First-principles data

G0W0@r2SCAN run on tetragonal Ba4YBi2SbO12 (space group No. 123) (remark: may be a smaller cell's indirect gap) finished: calculated lowest direct QP bandgap (G0W0, before subtracting the exciton binding energy) = 2.27 eV
G0W0@r2SCAN run on cubic BaSbO3 (space group No. 225) finished: calculated lowest direct QP bandgap (G0W0, before subtracting the exciton binding energy) = 3.03 eV
G0W0@r2SCAN run on cubic Na4MgHgF8 (space group No. 216), gap: G0W0 finished: calculated lowest direct QP bandgap (G0W0, before subtracting the exciton binding energy) = 7.54 eV
G0W0@r2SCAN run on thoreaulite (SnTa2O6), gap: G0W0 finished: calculated lowest direct QP bandgap (G0W0, before subtracting the exciton binding energy) = 3.72 eV
G0W0@r2SCAN run on RbTeO3 (space group C2/c), gap: G0W0 finished: calculated lowest direct QP bandgap (G0W0, before subtracting the exciton binding energy) = 2.32 eV
G0W0@r2SCAN run on tetragonal K2P2TeO8 (space group No. 100), gap: G0W0 finished: calculated lowest direct QP bandgap (G0W0, before subtracting the exciton binding energy) = 7.29 eV
G0W0@r2SCAN run on rhombohedral Li3TlF6 (space group No. 146), gap: G0W0 finished: calculated lowest direct QP bandgap (G0W0, before subtracting the exciton binding energy) = 7.02 eV
G0W0@r2SCAN run on rhombohedral Rb2Er(SeO3)F3 (space group No. 160), gap: G0W0 (remark: 4f levels left out) finished: calculated lowest direct QP bandgap (G0W0, before subtracting the exciton binding energy) = 8.06 eV
G0W0@r2SCAN run on tetragonal Ti2GeO6 (space group No. 141), gap: G0W0 finished: calculated lowest direct QP bandgap (G0W0, before subtracting the exciton binding energy) = 4.41 eV
G0W0@r2SCAN run on tetragonal K2ZnMo2O8 (space group No. 81), gap: G0W0 finished: calculated lowest direct QP bandgap (G0W0, before subtracting the exciton binding energy) = 6.80 eV
G0W0@r2SCAN run on monoclinic BaPbV2O7 (space group No. 14), gap: G0W0 finished: calculated lowest direct QP bandgap (G0W0, before subtracting the exciton binding energy) = 5.09 eV
G0W0@r2SCAN run on Hf2Ti2V2O13 (space group Cmm2), gap: G0W0 finished: calculated lowest direct QP bandgap (G0W0, before subtracting the exciton binding energy) = 3.23 eV
G0W0@r2SCAN run on pyrochlore scandium disilicate, gap: G0W0 finished: calculated lowest direct QP bandgap (G0W0, before subtracting the exciton binding energy) = 6.87 eV
G0W0@r2SCAN run on cubic KTeO3 (space group No. 225), gap: G0W0 finished: calculated lowest direct QP bandgap (G0W0, before subtracting the exciton binding energy) = 2.22 eV
G0W0@r2SCAN run on cubic TeSe2O6 (space group No. 205), gap: G0W0 finished: calculated lowest direct QP bandgap (G0W0, before subtracting the exciton binding energy) = 3.86 eV
G0W0@r2SCAN run on orthorhombic potassium cadmium trichloride (KCdCl3) (space group No. 62), gap: G0W0 finished: calculated lowest direct QP bandgap (G0W0, before subtracting the exciton binding energy) = 6.48 eV